Simulation summary

cubic barium fluosilicate in Fm-3m by DFT (r2SCAN) -> formation energy from the elements -3.76 eV atom⁻¹; vs expt.: BaSiF6 (R-3m): formation enthalpy = -2894 kJ/mol, or -3.749 eV/atom (298 K)
orthorhombic Cu1 Gd1 Se3 Sr1 in Pnma by r2SCAN+rVV10 -> first-order pressure coefficient of the electronic gap -16.1 meV/GPa, theoretical dE_g/d ln V 0.84 eV, theoretical aV (lowest direct gap) 0.84 eV, d(log moment)/d(log volume) 0.01, K 52.2 GPa
LaMnNi4 in Cmmm by DFT (r2SCAN) -> CIE L* 80, a* (CIELAB colour) 2, b* 1, colour coordinate C* (CIELAB) 2
Mg2AgSn in P4/mmm by DFT (r2SCAN) -> free-carrier plasma frequency 7.24 eV, Fermi velocity vF (rms) 11.7 ×10⁵ m/s, ρ·λ 11.4 ×10⁻¹⁶ Ω m², min. plasma freq. 7.22 eV, max. plasma freq. 7.27 eV, ρλ along the most favorable axis 10.7 ×10⁻¹⁶ Ω m²
Hf3Cu4Ga2 in C2/m by DFT (r2SCAN) -> formation energy from the elements -0.32 eV atom⁻¹
monoclinic Al1 Ga3 Mg3 in C2/m by DFT (r2SCAN) -> ε2^inter(0.5 eV) 78, ε2^inter(0.75 eV) 57, ε2^inter(1 eV) 37, ε2^inter(1.25 eV) 33, ε2^inter(1.5 eV) 36, ε2^inter(2 eV) 38
PdAuSe4 in P2/m by DFT (r2SCAN) -> stiffness matrix element C44 31.1 GPa, stiffness matrix element C55 20.0 GPa, stiffness matrix element C66 14.3 GPa, stiffness matrix element C15 -0.3 GPa, stiffness matrix element C25 -17.6 GPa, stiffness matrix element C35 -8.7 GPa
CaSnSe2 in R-3m by r2SCAN+rVV10 shifted to the HSE06 gap -> long-wavelength refractive index 3.00, ε_inf 9.02, index of refraction at 589 nm 3.46, long-wavelength Δn 0.005, 589 nm birefringence 0.080, energy at which direct absorption first reaches 1 per micrometre 1.93 eV